First-principles data

crystal  space group  system  method  result
ScFe₃Si₂  No. 59  (2 0 1) surface  r2SCAN  vacuum work function 3.54 eV
BiZn2VO6  P-1  -  r2SCAN+rVV10  total magnetic moment per atom 0.00 μB per atom
Y₂FeC₂  No. 12  non-spin-polarized  r2SCAN  volume 15.5 Å^3/atom
RuIn₂Sn₂  No. 12  -  r2SCAN+rVV10  total magnetic moment per atom 0.00 μB per atom
Mg₃CdTe₄  No. 215  -  r2SCAN+rVV10  static dielectric constant ε_0 7.9
InV₂O₅  No. 15  -  r2SCAN  mass density 5.55 g/cm3; energy relative to competing phases 46 meV/atom; cohesive energy (E_coh) 5.61 eV atom⁻¹
PaRu₂Ga  No. 123  -  r2SCAN  shear modulus of elasticity 52 GPa; elastic modulus 144 GPa
Gd₂Fe₁₂P₇  No. 6  -  r2SCAN  E_form -0.54 eV atom⁻¹